Simulation summary

1. SrZnSnSe4 in Fdd2, (110) surface: r2SCAN+rVV10 surface energy per unit area 0.39 J/m^2
2. RhTe7Se32 in P1, (001) surface: r2SCAN+rVV10 (remark: perhaps lowered by a distortion) surface energy per unit area 0.22 J/m^2